When FeB (Pnma) is measured, the work function is 3.6 eV. At the PBEsol level, the iron monoboride(001) surface in Pnma, orthorhombic (slab thickness = 4.0 Å) shows a workfunction of 4.9 eV. At the rVV10 level, an isolated sheet of tin copper oxide (SnCuO2) in Cm, monoclinic (2-layer slab) shows a workfunction of 4.5 eV. According to LDA, the (110) face of Cu-In compound CuIn4 in Ccce, orthorhombic (slab thickness = 8.2 Å) has a workfunction of 4.2 eV. In experiments on ZrSi2 (Cmcm), the work function is 3.95 eV. At the PBE+rVV10L level, the C49 zirconium disilicide(001) surface (slab thickness = 5.5 Å) shows a workfunction of 4.3 eV. At the PBE level, the CGe2Si3(100) surface in I-4m2, tetragonal (slab thickness = 9.1 Å) shows a workfunction of 4.7 eV. According to rSCAN, the (010) surface of CoCuSi2 in Pmn21 (10.4 Å film) has a workfunction of 4.9 eV. At the LDA level, the (11-20) face of aluminum indium nitride (AlInN2) in R-3m, rhombohedral (slab thickness = 7.6 Å) shows a workfunction of 4.6 eV. At the PBE+D3(BJ) level, an isolated sheet of Nb2O3PdS3 in Cm, monoclinic (2-layer slab) (remark: doubtful) shows a workfunction of 5.4 eV.